Simulation summary

formula  space group  theory  bulk modulus [GPa]
orthorhombic Sr$_{2}$Rh$_{5}$B$_{4}$  Fmmm, #69  r²SCAN  162
tetragonal CoAu$_{2}$Zn$_{5}$  I4/mmm, #139  r²SCAN  124
Zr2PtGa2  P4/mbm  r²SCAN  151
triclinic SrZnV(PO$_{4}$)$_{2}$  P$\bar{1}$, #2  r²SCAN+U  90
orthorhombic Ba$_{2}$ZnZrSe$_{5}$  Cmc2$_{1}$, #36  r²SCAN+rVV10  45
monoclinic FeNi$_{3}$  C2/m, #12  r²SCAN  204
Mn3Fe8Si5  Pm-3m  r²SCAN  236
hexagonal rubidium zinc fluoride  P6$_{3}$/mmc, #194  r²SCAN  68
LaRhIr2  R-3m  r²SCAN  189
monoclinic HfTi$_{2}$Ni$_{3}$PdAs$_{4}$  Pm, #6  r²SCAN  147
K2Sm2IrO7  R-3c  r²SCAN  89
Ti6FeSb2  P-62m  r²SCAN  123
orthorhombic ordered SnSe$_{0.5}$S$_{1.5}$  Pmn2$_{1}$, #31  r²SCAN+rVV10  34
LuCuSi  P63/mmc  r²SCAN  106
Sr2PtAuP2  P-6m2  r²SCAN  81
rhombohedral PdRh$_{3}$Te$_{6}$  R3, #146  r²SCAN  98
YMgGa3  Cmcm  r²SCAN  70
orthorhombic ZrAgAl  Cmcm, #63  r²SCAN  111
Nb$_{4}$SiC$_{3}$ MAX phase  -  r²SCAN  253
monoclinic Y$_{6}$InAs$_{2}$Te$_{3}$  C2/m, #12  r²SCAN+rVV10  68
orthorhombic Sc$_{3}$Zn  Immm, #71  r²SCAN  65
tetragonal Co$_{2}$ZnAl$_{3}$  P4/mmm, #123  r²SCAN  141
rhombohedral Zr$_{2}$Ti$_{3}$Rh  R$\bar{3}$m, #166  r²SCAN  132
hexagonal NbAuAl  P6$_{3}$/mmc, #194  r²SCAN  165